Crystal & Space group & System & Functional & Remark & Result \\
\hline
YPd5Al4 & P4/mmm & - & DFT-r2SCAN & doubtful & density of states within about 0.2 eV of the Fermi level 0.369 states/eV per atom \\
WCo4 & I4/m & - & DFT-PBEsol & - & density of states within about 0.2 eV of the Fermi level 1.252 states/eV per atom; spin polarisation near the Fermi level -21.01 %; shear modulus (Hill average) 125.0 GPa; Young's modulus (Hill average) 324.1 GPa; elastic constant C11 396.0 GPa; elastic constant C12 169.7 GPa \\
Ca2Zn5Al2 & P4/mmm & - & DFT-PBEsol & doubtful & density of states within about 0.2 eV of the Fermi level 0.432 states/eV per atom \\
V5Ge & Cmmm & +1.5% (100) biaxial strain & mBEEF & - & density of states within about 0.2 eV of the Fermi level 0.891 states/eV per atom \\
TaPd & P4/nmm & +3% (001) biaxial strain & DFT-HSE06 & - & density of states within about 0.2 eV of the Fermi level 0.344 states/eV per atom; mean Fermi velocity 6.870 10⁵ m/s \\
Zr4Ti2TaBi & Amm2 & - & DFT-r2SCAN & - & density of states within about 0.2 eV of the Fermi level 1.131 states/eV per atom \\
WTi2Si2C5 & R3m & - & TM & - & density of states within about 0.2 eV of the Fermi level 0.330 states/eV per atom \\
SmCo3B2 & P6/mmm & - & DFT-PBEsol & - & density of states within about 0.2 eV of the Fermi level 1.966 states/eV per atom; spin polarisation near the Fermi level 72.72 %; largest spin moment on one atom 5.275 μB \\
In4C3 & R-3m & - & DFT-PBEsol & - & density of states within about 0.2 eV of the Fermi level 0.051 states/eV per atom \\
RhPt3Cu2Al3 & Pmm2 & - & TM & - & density of states within about 0.2 eV of the Fermi level 0.436 states/eV per atom \\
PtPd4Cu3 & Pmmm & on the lattice of PtAu4Cu3 & vdW-DF-cx & - & density of states within about 0.2 eV of the Fermi level 0.951 states/eV per atom \\
Ba2InSbP & P21/m & P = 1 GPa & DFT-r2SCAN & - & density of states within about 0.2 eV of the Fermi level 0.456 states/eV per atom \\
SrFeHgGa2 & P4/mmm & - & vdW-DF & not the ground state; doubtful & density of states within about 0.2 eV of the Fermi level 0.426 states/eV per atom \\
Co5Ni3 & Cmmm & - & DFT (LDA) & - & density of states within about 0.2 eV of the Fermi level 1.147 states/eV per atom; spin polarisation near the Fermi level -70.06 %; largest spin moment on one atom 1.607 μB \\
Ba2IrS6 & Fm-3m & - & MS-PBEl & - & density of states within about 0.2 eV of the Fermi level 1.192 states/eV per atom \\
Pu4As3P & Pm-3m & - & LDA (VWN) & - & density of states within about 0.2 eV of the Fermi level 3.781 states/eV per atom; spin polarisation near the Fermi level 97.35 %; largest spin moment on one atom 4.703 μB \\